DFT results

* SrPdSb(100) surface [I4₁md, #109], 4.5 Å thick layer: DFT (LDA) (remark: doubtful) density of states within about 0.2 eV of the Fermi level 0.605 states/eV per atom